DFT (r2SCAN) gives WPt3 in #123 a θ_D from the mean sound velocity of 301.0 K. hybrid DFT (HSE06) predicts that Al3PAs2 in #156 (-1% [1-100] uniaxial strain) has a calculated minimum direct energy gap of 3.038 eV. DFT-LDA predicts that SrFeCoSi2 in #119 has a N(E) within ~0.2 eV of E_F of 0.586 states/eV per atom. DFT (PBEsol) gives VRuP in #216 a minimum optical phonon frequency ω_min at the Γ point (imaginary modes negative) of 255.7 cm-1. r²SCAN+D3(BJ) gives AuAlS2 in #49 an effective mass of electrons of 0.35 mₑ. rVV10 predicts that Li2TeI6 in #162 has a K_0 of 16 GPa. LDA (VWN) predicts that MgTiRhIn in #216 has a calculated minimum direct energy gap of 1.114 eV. MS1 gives bismuth niobate in #141 an effective mass of electrons of 0.51 mₑ.